Calculated properties

Compound	Space group	Method	Spin splitting between the valence band edges [eV]	Conduction band edge splitting ΔEc between spin channels [eV]
Fe₂V₃Sb(PO₄)₆	P1	r²SCAN+U	0.08	0.12
La₆FeSn₂S₁₄	P3	r2SCAN meta-GGA	0.71	0.58
NaMn₂H₂Si₃BO₁₁	P1̄	r²SCAN+U	1.79	0.35
cerium gallate	Pnma	r²SCAN+U	2.67	0.07
SrIrF₆	R3̄	r2SCAN meta-GGA	0.30	2.72
Rb2LiGdF6	Fm-3m	r2SCAN meta-GGA	0.72	0.91
Eu(SCN)2	C2/c	r2SCAN meta-GGA	2.99	0.25
Rb₄Y₃UTe₈	R3̄m	r²SCAN+rVV10	1.28	0.10
Mn₂OF₃	Cmcm	r²SCAN+U	1.97	2.59
BaBeUS₄	P2₁/m	r2SCAN meta-GGA	0.31	0.76
Fr2LiPuI6	Fm-3m	r²SCAN+U	0.20	1.77
UBr₂F₂	C2/m	r²SCAN+rVV10	1.22	0.88